First-principles data

Within TASK, gallium on the silicon site near the interface of SiO₂ on polar-face Al₀.₂₅Ga₀.₇₅N (1.8 Å into amorphous SiO₂ from interface 1 (metal-polar Al₀.₂₅Ga₀.₇₅N(0001)/SiO₂), site bonded to 4 O) (remark: one site in one model; shallow levels aren't counted) is found to have a thermodynamically stable charge state for E_F at the Al₀.₂₅Ga₀.₇₅N valence band maximum of 0.00 e and an equilibrium charge state with E_F at the conduction band edge of Al₀.₂₅Ga₀.₇₅N of -1 e.

Within HISS, gallium on the silicon site near the interface of Si₃N₄ on polar-face Al₀.₂₅Ga₀.₇₅N (1.7 Å into amorphous Si₃N₄ from interface 1 (metal-polar Al₀.₂₅Ga₀.₇₅N(0001)/Si₃N₄), site bonded to 4 N) (remark: one site in one model; shallow levels aren't counted) is found to have a thermodynamically stable charge state for E_F at the Al₀.₂₅Ga₀.₇₅N valence band maximum of 1 e and an equilibrium charge state with E_F at the conduction band edge of Al₀.₂₅Ga₀.₇₅N of -1 e.